First-principles data

| crystal | case | theory | ¹⁷O A_iso [MHz] | electron–nuclear dipolar coupling constant T for ¹⁷O (A∥ = A_iso + 2T) [MHz] | eQV_zz/h at the ¹⁷O nucleus [MHz] | net spin within the atom's Voronoi cell [electrons] |
|---|---|---|---|---|---|---|
| monoclinic HfO2 | substitutional chromium impurity at the hafnium site, charge 0, spin 1, about C1 symmetry, nucleus: O with 1 Cr at 1.89 Å and 2 Hf at 2.06 Å, 1.89 Å from the atom with the most spin | PBEsol on HSE06 geometries | 1.00 | 3.57 | -3.15 | 0.034 |
| α-quartz SiO2 | boron–germanium complex (B_Si–Ge_Si), charge 0, spin 1/2, about C1 symmetry, nucleus: O with 1 Ge at 1.77 Å, with the most spin | DD-PBE0 on HSE06 geometries | -48.5 | -139 | -15.1 | 0.975 |